{"compound": "CsHg₂GaSe₄ (cesium mercury gallium selenide)", "space_group": "I222", "method": "PET-OMAD-S (machine-learned potential)", "formation enthalpy [eV atom⁻¹]": -0.57}
{"compound": "TiMoN (titanium molybdenum nitride)", "space_group": "P4/nmm", "method": "HSE06", "remark": "without LO-TO splitting", "ω_max(Γ) [cm⁻¹]": 635}
{"compound": "Ca6AgAuSn4", "space_group": "I4/mmm", "method": "HSE06", "formation enthalpy [eV atom⁻¹]": -0.59}
{"compound": "RbHgBiBr₃Cl₃", "space_group": "P1", "method": "r2SCAN0", "calculated minimum direct energy gap [eV]": 4.917}
{"compound": "BaScSe₂F", "space_group": "P4/mmm", "method": "PET-MAD-S 1.6 (machine-learned potential)", "remark": "without LO-TO splitting", "ω_max(Γ) [cm⁻¹]": 342}
{"compound": "KVOBr₃Cl", "space_group": "P1", "system": "ε_biax = +0.75% in the (001) plane", "method": "PBEsol", "volume per atom [Å³/atom]": 25.7}
{"compound": "ordered Mg₀.₅Cd₀.₅", "space_group": "P4/mmm", "system": "constrained to the PdCd lattice", "method": "PBEsol", "remark": "doubtful", "mean Fermi speed [10⁵ m/s]": 12.28}
{"compound": "ordered Hg₀.₅Cd₀.₅Se₀.₂₅Te₀.₇₅", "space_group": "Amm2", "method": "HSEsol", "calculated minimum direct energy gap [eV]": 0.314}
{"compound": "Cs2PdH3Cl", "space_group": "Amm2", "method": "r2SCAN", "formation enthalpy [eV atom⁻¹]": -0.73}
{"compound": "Au-Tl compound Au₅Tl", "space_group": "Cmmm", "method": "LDA", "volume per atom [Å³/atom]": 17.7}
{"compound": "ordered Mg₁.₅Cd₀.₅BeTe₃", "space_group": "Cm", "method": "PET-OMat-S (machine-learned potential)", "volume per atom [Å³/atom]": 30.5}
{"compound": "Pb₂ZnSSe₂", "space_group": "P3̄m1", "method": "r2SCAN", "mass density [g/cc]": 7.506, "mean distance to the closest neighbouring atom [Å]": 2.846, "unit cell dimension a [Å]": 4.092, "unit-cell edge length c [Å]": 10.22, "⟨dNN⟩ (Zn site, 6-fold coordination) [Å]": 2.739}
{"compound": "Ni-Au-Cd compound Ni₂AuCd", "space_group": "P4/mmm", "system": "uniaxial strain ∥ [100]: -1%", "method": "LDA", "volume per atom [Å³/atom]": 13.6}
{"compound": "Ca₃LaFe₄C₄ (calcium lanthanum iron carbide)", "space_group": "I4mm", "system": "-1.5% equibiaxial strain in (100), other strain components zero", "method": "r2SCAN", "lowest ω_opt(Γ) (< 0 if imaginary) [cm⁻¹]": 88.16}
{"compound": "Sr-Eu-Mg-Ag compound Sr₅EuMg₂Ag₄", "space_group": "I4/mmm", "method": "PBEsol", "formation enthalpy [eV atom⁻¹]": -0.17}
{"compound": "W-Au compound W₅Au", "space_group": "Cmmm", "method": "r2SCAN", "mass density [g/cc]": 19.21, "mean distance to the closest neighbouring atom [Å]": 2.731, "unit cell dimension a [Å]": 4.429, "b-axis length [Å]": 13.28, "unit-cell edge length c [Å]": 3.281, "mean distance between the W site and its first-shell neighbors [Å]": 2.913}
{"compound": "AgCu₂AlO₄ (silver copper aluminum oxide)", "space_group": "I4̄2m", "method": "r2SCAN", "volume per atom [Å³/atom]": 11.2}
{"compound": "Ta2O5", "space_group": "C2/m", "system": "-2% biaxial strain in the (100) plane", "method": "PBEsol", "strain energy Es [meV per atom]": 6.034, "mean in-plane stress σ∥ (positive = tensile) [GPa]": -2.723}
{"compound": "Ta-Cr compound TaCr₂", "space_group": "I4₁/amd", "method": "MS-PBEl", "calculated bandgap energy [eV]": 0.00}
{"compound": "CsRbCdZn₂O₄", "space_group": "Cm", "method": "LDA", "volume per atom [Å³/atom]": 15.8}
{"compound": "Ti₄Si₃Pt", "space_group": "Cmmm", "method": "HSE06", "volume per atom [Å³/atom]": 14.4}
{"compound": "KLi₂F₃ (potassium lithium fluoride)", "space_group": "I4/mmm", "method": "PBEsol", "remark": "without LO-TO splitting", "ω_max(Γ) [cm⁻¹]": 491}
{"compound": "wurtzite CdSe", "space_group": "P63mc", "method": "PBEsol", "unit cell dimension a [Å]": 4.296, "unit-cell edge length c [Å]": 7.012, "mass density [g/cc]": 5.672, "mean distance to the closest neighbouring atom [Å]": 2.629, "shortest Cd–neighbor distance in the first coordination shell [Å]": 2.629, "longest Cd–neighbour distance in the first coordination sphere [Å]": 2.634, "experiment": "a = 4.3, c = 7.02 Å (hexagonal, single crystal), density = 5.66 g/cm³"}
{"compound": "In3PAsSb", "space_group": "P3m1", "method": "PBEsol", "formation enthalpy [eV atom⁻¹]": -0.12}